First-principles data

Task: estimate the HSEsol result for the (101) surface plane of SrRuGa in P4/nmm (3.8-Å-thick slab) (remark: doubtful: it includes the strain energy of another functional's geometry).
Answer: surface energy 1.19 J/m²

Q: What does HSE06 hybrid DFT give for the (010) surface of TaAu5 in Amm2 (5.6 Å film) (remark: doubtful: the cells may differ in a second way, such as a distortion that only some of them made, so their differences needn't come from the stated change)?
A: The work function is 4.98 eV.

Task: estimate the r2SCAN meta-GGA result for Mg7Pd2Ag in P3m1.
Answer: calculated band gap 0.00 eV

Task: estimate the HSEsol result for a neutral H interstitial in Ga2Al2PAs3 in Pmm2 (32-atom cell).
Answer: calculated widest gap near the Fermi level 1.175 eV and calculated gap between filled and empty levels 0.000 eV

Task: estimate the SCAN+rVV10 result for Nb2CrFe2Ru in C2/m (remark: doubtful).
Answer: density of states within about 0.4 eV of the Fermi level 1.029 states/eV per atom, spin polarisation near the Fermi level -15.61 % and largest spin moment on one atom 1.890 μB

Task: estimate the DFT-LDA result for the (010) surface of MgPb2SSe2 in Imm2 (8.8 Å film).
Answer: electron affinity 3.86 eV

Q: What does PET-MAD-S 1.6 (machine-learned potential) give for CaMg4Sn3 in P4/mmm?
A: The elastic constant C44 is 8.46 GPa and the Poisson's ratio (Hill average) is 0.324.

Task: estimate the optB88-vdW result for PdPt11Te6 in P1 (far configuration).
Answer: density of states within about 0.4 eV of the Fermi level 0.459 states/eV per atom